Simulation summary

The reaction Ru(dmbd)(CO)3 → Ru(dmbd)(CO)2* + CO (Ru(dmbd)(CO)3 = tricarbonyl(2,3-dimethylbutadiene)ruthenium) at a full inhibitor layer of acetylacetone (enol) (bound by Hacac + NH2* → C5H7O2* + NH3; 3.4 per nm²) on amorphous Si3N4 with 4.3 NH2 and 4.3 NH per nm² (1.16 nm² cell) was studied in optB88-vdW//r2SCAN+rVV10 (remark: not checked against measurements; a structure isn't fully relaxed; from a constrained structure, not a true saddle; its edge-sharing tetrahedra may be unusually reactive; one patch of a glass that a learned potential made; the slab has a lower form), where its transition-state energy (relative to the separated reactants) equals 6.94 eV, its activation barrier (from the adsorbed state) equals 7.72 eV and its shift of the transition-state energy by the inhibitor (inhibited less uninhibited surface, each at its best site) equals 6.19 eV.
Within scalar-relativistic MP2, a pair of neutral Sc and Ru atoms in vacuum (lowest electronic state found, head-on collision, vs. center-of-mass energy) (remark: not checked against measurements) is found to have a distance of closest approach (at 100 eV) of 0.999 Å, a distance of closest approach (at 300 eV) of 0.798 Å, a distance of closest approach (at 1000 eV) of 0.583 Å and a distance of closest approach (at 3000 eV) of 0.400 Å.